Simulation summary

| Crystal | Symmetry | Case | Theory | Remark | Result |
|---|---|---|---|---|---|
| AlN(101̄0) with NH₂ and H coadsorbed one per site on all first-layer Al and N atoms respectively | - | band of the scissor of NH2 bonded to Al and Hf (one mode per cell) at the reacting site after the step N-H* + N-Hf(NH2)3* → (N)2Hf(NH2)2* + NH3 (earlier: HfCl4 binds at N-H and loses Cl as HCl, then NH3 replaces the grafted group's Cl with NH2, releasing HCl (three times)), 0.9 nm² cell | DFT-PBEsol | not checked against measurements; the product may have lower forms | per-cell infrared absorption intensity for light polarized normal to the surface 2.9 km/mol |
| Zn₄SeS₃ | P4̄3m | iron interstitial defect, an ordered alloy | DFT-r2SCAN | a lower state may be missing | unpaired electron number in the q = +3 state 5; unpaired electron number in the q = +2 state 4; unpaired electron number in the q = +1 state 3; unpaired electron number in the q = 0 state 2; Fe local moment for q = +3 (PAW sphere) 3.59 μB; Fe local moment for q = +2 (PAW sphere) 3.30 μB |
| Si₂N₂O | Cmc2₁ | defect pair of phosphorus substituting for silicon and fluorine substituting for oxygen, charge -1, spin 1/2, about C1 symmetry, nucleus: Si with 1 O at 1.64 Å and 3 N at 1.66 to 1.76 Å, 3.42 Å from the atom with the most spin, mean of 2 alike | DFT-HSE06 | this charge is never the stable one; the isotropic part lacks core polarization | smallest-magnitude principal value of the ²⁹Si hyperfine tensor -26.9 MHz; intermediate-magnitude principal value of the ²⁹Si hyperfine tensor -27.2 MHz; ²⁹Si principal hyperfine coupling constant of largest magnitude -35.6 MHz |
| HfZrO₄ | Pc | defect pair of fluorine substituting for oxygen and aluminum substituting for hafnium, polar orthorhombic phase, Hf and Zr in alternate (001) planes, charge +1, spin 1/2, on the O site with 2 Hf and 1 Zr at a mean 2.11 Å, about C1 symmetry, nucleus: Zr with 7 O at 2.02 to 2.43 Å, 2.43 Å from the atom with the most spin | DFT-HSE06 | a lower, rearranged state exists; the isotropic part lacks core polarization | ⁹¹Zr anisotropic hyperfine coupling constant b (A∥ = a + 2b) 0.37 MHz |